Y₂MoRuB₄ (Pmn2₁, no. 31)
functional: r²SCAN
volume: 13 Å³ per atom